Simulation summary

According to DFT (r2SCAN), tetragonal FeCo2AlC (P4/mmm) has a lattice parameter a of 3.758 angstrom, a cell length c of 3.726 angstrom, a theoretical density of 6.711 g/cm³, a ⟨d_NN⟩ of 2.026 angstrom and an average distance between Al and its 12 nearest neighbours of 2.650 angstrom.

At the DFT (LDA) level, trigonal BaMg2P2 (P-3m1) shows an E − E(I4/mmm) of -28.71 meV atom⁻¹.

At the BLYP level, Mg2TiCu (I4/mmm) shows a heat of formation of -0.02 eV atom⁻¹.

At the DFT-PBEsol level, monoclinic Sr2LaTaO6 (C2/m) shows an isotropic aggregate V_S of 2.716 km s⁻¹ and a Debye temperature from elastic constants of 368.3 K.

According to PET-MAD-S 1.6 (machine-learned potential), trigonal Cd3Mg3Se5Te (P3m1) has a V/N of 28.7 Å^3/atom.

According to rev-vdW-DF2, tetragonal ScZrRuCu (P4mm) (remark: doubtful) has a ⟨v_F⟩ of 3.631 10⁵ m/s.

At the hybrid DFT (HSE06) level, tetragonal HfVPd2Si4 (P4/mmm) shows a V/N of 14.3 Å^3/atom.

At the MACE-MPA-0 (machine-learned potential) level, hexagonal Hf2S (P63/mmc) ((10-10) biaxial strain, ε = +1.2%) shows an E_strained − E_unstrained of 4.428 meV atom⁻¹ and an average in-plane stress (tensile positive) of 3.003 GPa.